Compound, Symmetry, System, Functional, Result
RbK2HgF6, "P2_1/c, No. 14", -, DFT-r2SCAN, main component V_zz of the EFG tensor at Hg -20.6 ×10²¹ V/m²; (V_xx − V_yy)/V_zz at the Hg site 0.12; absolute value of the nuclear quadrupole coupling constant of mercury 193 MHz; highest-frequency Hg NQR line 96.7 MHz
Ca3SbBO3, "P6_3/mmc, No. 194", Te(Sb), r²SCAN with HSE06 band edges, (+/0) donor level below the conduction band 0.24 eV
Mg6AuZn, "I4/mmm, No. 139", gold-197 Mössbauer spectra, DFT-r2SCAN, quadrupolar splitting for Au 0.25 mm/s; main component V_zz of the EFG tensor at Au 2.31 ×10²¹ V/m²; (V_xx − V_yy)/V_zz at the Au site 0.00
CoPt2, "P-3m1, No. 164", -, r²SCAN+SOC, orbital magnetic moment of platinum with spins along c 0.029 μB; orbital magnetic moment of cobalt with spins along the a axis 0.040 μB; orbital magnetic moment of platinum with spins along the a axis 0.062 μB